Simulation summary

revPBE gives a (100) film of Pt3Au2Cu (about 9 Å thick (on the ordered crystal's own axes), with Ni for the outermost Au) a WF of 4.43 eV.
DFT (PBE) gives the (11-20) facet of N2TaV (P-6m2, No. 187) (5.7 Å film) a WF of 4.21 eV.
vdW-DF gives the (010) surface of RuCoNi (P21/m) (6.4 Å film) a WF of 4.18 eV.
DFT (PBEsol) predicts that a neutral Br-on-S antisite defect (site 2 of 2) in a sheet of Br2CoCrS2 (36-atom cell) (remark: doubtful) has a WF of 5.43 eV.
rev-vdW-DF2 predicts that a slab cut parallel to the (001) plane of Cu2Sb (dicopper antimonide) (about 12 Å thick, with Ge for the outermost Sb) has a WF of 4.46 eV.
DFT (PBE) gives the (110) surface of FeAl (Pm-3m) (6.1 Å film) a WF of 4.70 eV.
DFT-LDA predicts that the (110) facet of Co2MnNi (Pmm2, No. 25) (8.2 Å film) has a WF of 5.07 eV.
DFT (PBEsol) predicts that the (110) facet of Ag2Li2Sc (C2/m, No. 12) (6.9 Å film) has a WF of 2.88 eV.
DFT-LDA predicts that the (010) surface of FeB4 (Pnnm) (5.3 Å film) (remark: doubtful) has a WF of 6.11 eV.
r2SCAN meta-GGA predicts that the (010) surface of Pt2Mo-type VNi2 (Immm) (8.8 Å film) has a WF of 4.53 eV.
DFT (PBEsol) predicts that the (010) facet of CN2Zr3 (Immm, No. 71) (6.9 Å film) has a WF of 2.67 eV.
DFT-LDA gives the (111) surface of NiAs2 (Fm-3m) (10.2 Å film) a WF of 4.94 eV.
PBE+D3(BJ) gives an atomically thin sheet of S2Se2SnZr (Pm, No. 6) (1 layer) (remark: doubtful) a WF of 5.99 eV.
DFT (PBE) predicts that an atomically thin sheet of 1T-cobalt ditelluride (2 layers) has a WF of 4.75 eV.
DFT-LDA gives a slab cut parallel to the (110) plane of CeTe (cerium monotelluride) (about 8 Å thick, with Bi for the outermost Ce) a WF of 4.42 eV.
DFT (PBEsol) gives the (111) surface of L12 MnPt3 (Pm-3m) (4.5 Å film) a WF of 5.31 eV.